| Crystal | Symmetry | System | Theory | Remark | Result |
|---|---|---|---|---|---|
| amorphous InGaZnO4 of low density (4.75 g/cm³) | - | Ga atom (neighbours O at 1.81, 1.81 and 1.89 Å; nearest metal Ga at 2.94 Å; 1.81 Å from the defect) with the most spin in its sphere at an O vacancy (charge +1; the missing O was bonded to 1 In and 2 Ga; nearest metals In at 1.8 Å, Ga at 1.8 Å, Ga at 2.8 Å, Ga at 3.2 Å and Zn at 3.6 Å) | r2SCAN meta-GGA | not checked against measurements; a learned potential made the glass; this method's Ga and In couplings were 30 to 70% too small in two measured radicals; the isotropic part lacks core polarization; this form is never the stable one in HSE06 | isotropic hyperfine parameter for ⁶⁹Ga 1219 MHz; ⁶⁹Ga hyperfine tensor eigenvalue closest to zero 1158 MHz; gallium-69 principal hyperfine parameter A of intermediate magnitude 1160 MHz; largest-magnitude principal value of the ⁶⁹Ga hyperfine tensor 1337 MHz |
| 4H-SiC(0001) with a monolayer of OH (one on each top Si site) | - | surface Si atom (bonded to O and 2 C, and to F of the adsorbate; 1.4 Å below the adsorbate-free surface's top heavy atom) beside reacted F2 (split into F (on Si) and HF (with H from the slab, with no bond to the surface)), coverage 1.02 per nm² | PBEsol ΔSCF on r²SCAN+rVV10 geometries | an idealized termination; other products may be lower | Si 2p3/2 core-electron binding energy (CEBE) from the adsorbate-free substrate's vacuum level on a scale anchored to one measured line 106.17 eV; binding energy offset of the silicon 2p3/2 photoemission peak from the substrate's own peak 0.87 eV |
| cubic molybdenum (Mo) | Im-3m | glide on (112) with slip vector 1/2[11-1] | PBEsol on r²SCAN geometries | not checked against measurements | unstable stacking energy, atoms relaxed only perpendicular to the fault plane 1525 mJ/m² |
| OH-terminated amorphous Al2O3 (7.2 OH nm⁻²) | - | inhibitor layer of octylphosphonic acid (bound by OctPO3H2 → OctPO3H2*), 1.11 nm² cell, 0.9 molecules per nm² | r²SCAN+rVV10 | one patch of a glass that a learned potential made; some protons have moved; the slab has a lower form | highest occupied Kohn-Sham eigenvalue of the slab, measured from the vacuum level -6.54 eV; E_CBM − E_vac of the slab -2.00 eV |
| Cu2O(100) with 5.6 bridging OH/nm² (model of native copper oxide) | - | reaction HfCl4 → HfCl3* + Cl* at a full inhibitor layer of 3-hexyne (bound by hexyne + H* → C6H11*; 2.8 per nm²), less one molecule per cell,, 1.43 nm² cell | HSE06-D3(BJ)//r²SCAN+rVV10 | not checked against measurements | final-state energy with products adsorbed, relative to reactants at infinite separation -1.89 eV |
| Si(100)-(2×1) with Cl-Si-Si-Cl surface dimers (one Cl per dimer atom) | - | reaction Cl* + Si2H6 → H* + SiH2(SiH3)Cl, 1.18 nm² cell, gas at 10 Pa | transition-state theory on HSE06-D3(BJ)//r²SCAN+rVV10 | r2SCAN+rVV10 missed its lab check on sticking probabilities; a lower, reacted state exists | Arrhenius activation energy of the reaction from the adsorbed state at 250 °C 1.51 eV; log10 of the first-order rate constant for reaction of the adsorbed species, in s⁻¹, at 250 °C -3.4; base-10 logarithm of the reverse rate coefficient in s⁻¹ at 250 °C 0.1; log10 of the fraction of impinging molecules that react at 250 °C -16.3 |
| α-cristobalite SiO2(101) with 4.9 single silanols per nm² | - | etch step (*O)3Si(CF3) + HCl(g) → (*O)2SiCl(CF3) + *OH (HCl breaking the Si-O back bond), 1.63 nm² cell | r²SCAN+rVV10 | charges from the smooth valence density | total Bader charge of the gas-derived atoms at the transition state -0.03 e; net Bader charge on the atoms originating from the gas, with the products adsorbed -0.05 e |
| bare TiN(100) surface | - | reaction Ru(tmm)(CO)3 → Ru(tmm)(CO)2* + CO* (Ru(tmm)(CO)3 = tricarbonyl(trimethylenemethane)ruthenium) at a full inhibitor layer of acetic acid (bound by AcOH → C2H3O2* + ½ H2; 5.6 per nm²), less one molecule per cell,, 1.78 nm² cell | rev-vdW-DF2//r²SCAN+rVV10 | not checked against measurements | final-state energy with products adsorbed, relative to reactants at infinite separation 0.15 eV |